DFT results

an isolated pair of neutral La and Hf atoms, lowest electronic state found, head-on collision, by centre-of-mass energy
functional: scalar-relativistic Hartree-Fock
remark: not checked against measurements; lacks spin-orbit coupling, which matters here
distance of closest approach (at 1 eV): 2.338 Å
distance of closest approach (at 3 eV): 2.113 Å
distance of closest approach (at 10 eV): 1.851 Å
distance of closest approach (at 30 eV): 1.583 Å
distance of closest approach (at 100 eV): 1.276 Å
distance of closest approach (at 300 eV): 1.010 Å

scandium–palladium neutral-atom pair in isolation, head-on impact, CM-frame energies, lowest electronic state obtained
functional: scalar-relativistic ωB97M-V
remark: not checked against measurements
distance of closest approach (at 1000 eV): 0.592 Å
distance of closest approach (at 3000 eV): 0.4052 Å

niobium–rhenium neutral-atom pair in isolation, head-on impact, CM-frame energies, lowest electronic state obtained
functional: scalar-relativistic LDA
remark: not checked against measurements; lacks spin-orbit coupling, which matters here
distance of closest approach (at 1 eV): 1.576 Å
distance of closest approach (at 3 eV): 1.546 Å
distance of closest approach (at 10 eV): 1.469 Å
distance of closest approach (at 30 eV): 1.340 Å
distance of closest approach (at 100 eV): 1.142 Å

palladium–xenon neutral-atom pair in isolation, head-on impact, CM-frame energies, lowest electronic state obtained
functional: scalar-relativistic MP2
remark: not checked against measurements; less sure, as one determinant describes the pair poorly
distance of closest approach (at 300 eV): 0.986 Å
distance of closest approach (at 1000 eV): 0.724 Å

chromium–bismuth neutral-atom pair in isolation, head-on impact, CM-frame energies, lowest electronic state obtained
functional: scalar-relativistic CCSD(T)
remark: not checked against measurements; lacks spin-orbit coupling, which matters here; less sure, as one determinant describes the pair poorly
distance of closest approach (at 100 eV): 1.174 Å

an isolated pair of neutral Ne and Br atoms, lowest electronic state found, head-on collision, by centre-of-mass energy
functional: scalar-relativistic ωB97M-V
remark: not checked against measurements
distance of closest approach (at 1000 eV): 0.4456 Å
distance of closest approach (at 3000 eV): 0.2922 Å

boron–arsenic neutral-atom pair in isolation, head-on impact, CM-frame energies, lowest electronic state obtained
functional: scalar-relativistic PBE0
remark: not checked against measurements
distance of closest approach (at 1000 eV): 0.3457 Å
distance of closest approach (at 3000 eV): 0.2082 Å

neon–iridium neutral-atom pair in isolation, head-on impact, CM-frame energies, lowest electronic state obtained
functional: scalar-relativistic r²SCAN
remark: not checked against measurements; lacks spin-orbit coupling, which matters here
distance of closest approach (at 1 eV): 2.019 Å
distance of closest approach (at 3 eV): 1.742 Å
distance of closest approach (at 10 eV): 1.454 Å
distance of closest approach (at 30 eV): 1.218 Å
distance of closest approach (at 100 eV): 0.962 Å

an isolated pair of neutral Sr and Zr atoms, lowest electronic state found, head-on collision, by centre-of-mass energy
functional: scalar-relativistic MP2
remark: not checked against measurements; less sure, as one determinant describes the pair poorly
distance of closest approach (at 1 eV): 2.493 Å

phosphorus–lutetium neutral-atom pair in isolation, head-on impact, CM-frame energies, lowest electronic state obtained
functional: scalar-relativistic Hartree-Fock
remark: not checked against measurements
distance of closest approach (at 1000 eV): 0.566 Å
distance of closest approach (at 3000 eV): 0.3966 Å

an isolated pair of neutral Xe and Cs atoms, lowest electronic state found, head-on collision, by centre-of-mass energy
functional: scalar-relativistic PBE0
remark: not checked against measurements
distance of closest approach (at 1000 eV): 0.756 Å
distance of closest approach (at 3000 eV): 0.540 Å

an isolated pair of neutral B and Mo atoms, lowest electronic state found, head-on collision, by centre-of-mass energy
functional: scalar-relativistic r²SCAN
remark: not checked against measurements
distance of closest approach (at 1 eV): 1.436 Å
distance of closest approach (at 3 eV): 1.358 Å
distance of closest approach (at 10 eV): 1.207 Å
distance of closest approach (at 30 eV): 1.017 Å
distance of closest approach (at 100 eV): 0.791 Å
distance of closest approach (at 300 eV): 0.579 Å

an isolated pair of neutral Sb and I atoms, lowest electronic state found, head-on collision, by centre-of-mass energy
functional: scalar-relativistic LDA
remark: not checked against measurements
distance of closest approach (at 1000 eV): 0.741 Å
distance of closest approach (at 3000 eV): 0.533 Å

beryllium–potassium neutral-atom pair in isolation, head-on impact, CM-frame energies, lowest electronic state obtained
functional: scalar-relativistic PBE0
remark: not checked against measurements
distance of closest approach (at 1 eV): 2.256 Å
distance of closest approach (at 3 eV): 1.828 Å
distance of closest approach (at 10 eV): 1.315 Å
distance of closest approach (at 30 eV): 1.004 Å
distance of closest approach (at 100 eV): 0.706 Å
distance of closest approach (at 300 eV): 0.4571 Å

phosphorus–rubidium neutral-atom pair in isolation, head-on impact, CM-frame energies, lowest electronic state obtained
functional: scalar-relativistic ωB97M-V
remark: not checked against measurements
distance of closest approach (at 1000 eV): 0.521 Å
distance of closest approach (at 3000 eV): 0.3428 Å

boron–barium neutral-atom pair in isolation, head-on impact, CM-frame energies, lowest electronic state obtained
functional: scalar-relativistic PBE0
remark: not checked against measurements
distance of closest approach (at 1 eV): 1.812 Å
distance of closest approach (at 3 eV): 1.667 Å
distance of closest approach (at 10 eV): 1.426 Å
distance of closest approach (at 30 eV): 1.174 Å
distance of closest approach (at 100 eV): 0.886 Å
distance of closest approach (at 300 eV): 0.635 Å

an isolated pair of neutral Ti and In atoms, lowest electronic state found, head-on collision, by centre-of-mass energy
functional: scalar-relativistic PBE0
remark: not checked against measurements
distance of closest approach (at 1 eV): 2.089 Å
distance of closest approach (at 3 eV): 1.943 Å
distance of closest approach (at 10 eV): 1.690 Å
distance of closest approach (at 30 eV): 1.407 Å
distance of closest approach (at 100 eV): 1.100 Å
distance of closest approach (at 300 eV): 0.836 Å

fluorine–thallium neutral-atom pair in isolation, head-on impact, CM-frame energies, lowest electronic state obtained
functional: scalar-relativistic MP2
remark: not checked against measurements; lacks spin-orbit coupling, which matters here
distance of closest approach (at 1 eV): 1.534 Å
distance of closest approach (at 3 eV): 1.487 Å
distance of closest approach (at 10 eV): 1.375 Å
distance of closest approach (at 30 eV): 1.208 Å
distance of closest approach (at 100 eV): 0.969 Å

nickel–lead neutral-atom pair in isolation, head-on impact, CM-frame energies, lowest electronic state obtained
functional: scalar-relativistic ωB97M-V
remark: not checked against measurements
distance of closest approach (at 1000 eV): 0.668 Å
distance of closest approach (at 3000 eV): 0.4908 Å

potassium–iron neutral-atom pair in isolation, head-on impact, CM-frame energies, lowest electronic state obtained
functional: scalar-relativistic Hartree-Fock
remark: not checked against measurements
distance of closest approach (at 3000 eV): 0.3292 Å

arsenic–rhodium neutral-atom pair in isolation, head-on impact, CM-frame energies, lowest electronic state obtained
functional: scalar-relativistic Hartree-Fock
remark: not checked against measurements
distance of closest approach (at 3000 eV): 0.4561 Å

sodium–germanium neutral-atom pair in isolation, head-on impact, CM-frame energies, lowest electronic state obtained
functional: scalar-relativistic PBE0
remark: not checked against measurements
distance of closest approach (at 1 eV): 1.929 Å
distance of closest approach (at 3 eV): 1.753 Å
distance of closest approach (at 10 eV): 1.448 Å
distance of closest approach (at 30 eV): 1.148 Å
distance of closest approach (at 100 eV): 0.881 Å
distance of closest approach (at 300 eV): 0.665 Å

an isolated pair of neutral Mg and Cd atoms, lowest electronic state found, head-on collision, by centre-of-mass energy
functional: scalar-relativistic CCSD(T)
remark: not checked against measurements
distance of closest approach (at 1 eV): 2.379 Å
distance of closest approach (at 3 eV): 2.018 Å
distance of closest approach (at 10 eV): 1.619 Å
distance of closest approach (at 30 eV): 1.297 Å
distance of closest approach (at 100 eV): 1.008 Å
distance of closest approach (at 300 eV): 0.757 Å

an isolated pair of neutral Kr and Hf atoms, lowest electronic state found, head-on collision, by centre-of-mass energy
functional: scalar-relativistic MP2
remark: not checked against measurements; lacks spin-orbit coupling, which matters here
distance of closest approach (at 1 eV): 2.470 Å
distance of closest approach (at 3 eV): 2.134 Å
distance of closest approach (at 10 eV): 1.801 Å
distance of closest approach (at 30 eV): 1.497 Å
distance of closest approach (at 100 eV): 1.185 Å